At the r2SCAN level, TaBeGa (C2/m) shows a shear modulus of 128 GPa and a Young's modulus of 309 GPa.
At the r2SCAN level, the (011) surface of Cu9Si2O8(NO3) (P1) (remark: may be polar) shows a surface energy of 0.45 J/m2.
According to r²SCAN+U, NaNdMnWO6 (P21) (remark: 4f levels left out) has a theoretical band gap of 2.63 eV.
According to r²SCAN+rVV10, AgGe<sub>2</sub>Sb<sub>3</sub> (Cc) has a density of 5.82 g/cm³, an energy above competing phases of 143 meV/atom, a cohesive energy of 3.14 eV/atom and a states at Fermi level of 0.09 per eV per atom.
At the r²SCAN+U level, bismuth nickel manganese oxide (C2/c) shows a volume of 11.7 Å³/atom.
At the r2SCAN level, CeCu2Si (Cmcm) shows a largest atomic moment of 0.85 μB, a magnetisation of 0.00 T, a size of the spin polarisation at Fermi level of 0.00 % and a lead of parallel spins over the best other order of -6 meV per magnetic atom.
At the GW (G0W0 from r²SCAN) level, MgGa<sub>2</sub>GeN<sub>4</sub> (I-42m) (start: r²SCAN) shows a theoretical band gap of 3.81 eV.
According to r²SCAN+rVV10, Rb<sub>2</sub>(SeH)I (P2<sub>1</sub>/m) has a shear modulus of 6 GPa and a Young's modulus of 15 GPa.
At the the study of doping limits (r²SCAN, against HSE06's band edges) level, SrCd<sub>3</sub>O<sub>4</sub> (Cmmm) shows a n-type doping limit below the conduction-band bottom of -1.409 eV.
According to r²SCANh, Mg<sub>7</sub>Hg<sub>8</sub>Si<sub>17</sub>As<sub>32</sub> (I-4) (NM calculation) has a theoretical band gap of 0.26 eV.
Experimentally, ZnMn2O4 (I41/amd) has a density of 5.23 g/cm³ (hetaerolite, calculated from X-ray cell). According to r²SCAN+U, spinel zinc manganese oxide has a density of 5.24 g/cm³ and an energy above competing phases of -14 meV/atom.
At the r2SCAN level, TbCu2Al3 (P6/mmm) shows a shear modulus of 79 GPa and a Young's modulus of 190 GPa.
At the r2SCAN level, YGG (Ia-3d) shows an energy of formation of -2.82 eV/atom.
At the r2SCAN level, Zr8Al16C19F (R3m) (no spin) shows a density of 4.41 g/cm³, a cohesive energy of 6.25 eV/atom and a states at Fermi level of 0.085 per eV per atom.
At the r2SCAN level, Zr4AlN2 (Cmcm) shows a density of 6.29 g/cm³, an energy above competing phases of 53 meV/atom, a cohesive energy of 6.42 eV/atom and a states at Fermi level of 0.37 per eV per atom.
According to r2SCAN, cubic trilithium antimonide has a net moment of 0.00 μB/atom.
According to r2SCAN, the (2 1 0) surface plane of A15 Mo<sub>3</sub>Pt (Pm-3n) has a surface energy of 2.88 J/m2.
At the r2SCAN level, a neutral vacancy on the Co sublattice in FeCo<sub>2</sub> (P4/mmm) (Co-rich regime) shows a defect formation energy of 1.65 eV.
According to r²SCAN+rVV10, KBaPSe4 (Pnma) has an energy of formation of -1.21 eV/atom.
At the r2SCAN level, NaCl-type gadolinium monotelluride shows a density of 7.84 g/cm³, a cohesive energy of 4.71 eV/atom and a states at Fermi level of 0.649 per eV per atom.
At the r2SCAN level, V20Si3C8Cl (P422) (no spin) shows a density of 6.07 g/cm³, a cohesive energy of 5.81 eV/atom and a states at Fermi level of 0.478 per eV per atom.
At the PBEsol level, Sc<sub>11</sub>Ge<sub>10</sub> (I4/mmm) shows a net moment of 0.00 μB/atom.
At the r²SCAN+rVV10 level, NaTlTe (Pnma) shows a shear modulus of 12 GPa and a Young's modulus of 31 GPa.
At the r2SCAN level, K<sub>2</sub>GeSe<sub>3</sub> (P-1) shows an energy of formation of -1.02 eV/atom.
According to r²SCAN+rVV10, the (2 0 1) surface plane of Zr<sub>5</sub>TaSi<sub>4</sub> (P4/m) has a work function of 4.14 eV.
At the r2SCAN level, interstitial H in Mo<sub>3</sub>Zn<sub>2</sub>N (P4<sub>1</sub>32) shows a binding energy of one added H atom of -0.88 eV, a volume that one added H atom takes up of 3.4 Å³ and a change of the cell's net moment with one H atom added of 0.00 μB.
At the r²SCAN+rVV10 level, SrSb<sub>2</sub>P (C2/m) shows a net moment of 0.00 μB/atom.
At the HSE06 level, Sr4SeS3 (C2/m) shows a theoretical band gap of 3.27 eV.
At the r2SCAN level, the (112) surface of cristobalite-type BPO4 (I-4) shows a surface energy of 0.92 J/m2.
According to r2SCAN, TiNbAs (Pnma) has a density of 7.37 g/cm³, an energy above competing phases of -22 meV/atom, a cohesive energy of 5.48 eV/atom and a states at Fermi level of 0.35 per eV per atom.
According to HSE06 with spin-orbit coupling where it matters, averaged at 300 K, over all directions, BaCu2O2 (I41/amd) has a mean hole mass in HSE06 of 1.53 mₑ.
At the r²SCAN+rVV10 level, InTeS2 (R-3m) shows a density of 5.06 g/cm³, an energy above competing phases of 86 meV/atom, a cohesive energy of 3.22 eV/atom and a states at Fermi level of 0.33 per eV per atom.